Simulation summary

[HSE06-D3(BJ)//r2SCAN+rVV10 with a CCSD(T) cluster correction] α-cristobalite SiO2(101) with 4.9 single silanols per nm², reaction O-H* + SnCl4 → O-SnCl3* + HCl (first ligand exchange), 1.63 nm² cell (remark: r2SCAN+rVV10 missed its lab check on barriers): energy barrier relative to the adsorbed reactants = 0.92 eV, E_TS relative to the separated reactants = 0.27 eV, transition-state energy relative to the adsorbed products = 0.46 eV, overall activation energy (maximum energy increase from any state to any later state, including desorption) = 0.92 eV
[rev-vdW-DF2//r2SCAN+rVV10] (111)-oriented germanium in which every top surface atom carries one H atom, etch step (*Ge)SiF3 → *GeF + SiF2(g) (SiF2 leaving), 1.25 nm² slab model (remark: r2SCAN+rVV10 missed its lab check on barriers; the saddle may be that of another motion): activation energy = 2.47 eV, transition-state energy relative to the adsorbed products = 0.12 eV, overall activation energy (maximum energy rise from any state to any later state, desorption included) = 2.68 eV
[HSE06-D3(BJ)//r2SCAN+rVV10] β-Si3N4(0001) with respective NH2 and NH surface densities of 6.0 and 6.0 nm⁻², reaction N-W(NtBu)2(NMe2)* + N2H4 → N-W(NtBu)2(NHNH2)* + HNMe2 (co-reactant's ligand exchange; following N-H* + W(NtBu)2(NMe2)2 → N-W(NtBu)2(NMe2)* + HNMe2; the grafted W is bonded to one NH of the surface), lateral cell size 1.50 nm² (remark: r2SCAN+rVV10 missed its lab check on barriers): energy barrier relative to the adsorbed reactants = 1.15 eV, E_TS relative to the separated reactants = 0.66 eV, transition-state energy relative to the adsorbed products = 0.85 eV
[r2SCAN+rVV10] (100) surface of Si0.5Ge0.5 in the 2×1 reconstruction with one H at each end of every dimer, etch step (*Ge)2GeH2 → the surface without it + GeH2(g) (GeH2 leaving; once the site has reacted with 1 H2), 1.22 nm² slab model (remark: this method missed its lab check on barriers; no saddle was found; one random arrangement of the alloy): activation energy = 4.02 eV
[rev-vdW-DF2//r2SCAN+rVV10] mono-Cl-terminated Si(100)-(2×1) (one Cl bonded to each dimer atom), etch step (*Si)2(*SiCl)SiCl + H(g) → (*Si)(*SiCl)SiHCl + *Si• (H• breaking the Si-Si back bond), A = 1.18 nm² per surface cell (remark: r2SCAN+rVV10 missed its lab check on barriers; semilocal DFT tends to lower or remove radicals' barriers; the saddle may be that of another motion): activation barrier relative to the adsorbed state = 0.01 eV, TS energy relative to separated reactants = -0.06 eV, activation barrier in the reverse direction = 0.92 eV, max_(i<j) (E_j − E_i) along the reaction path = 0.01 eV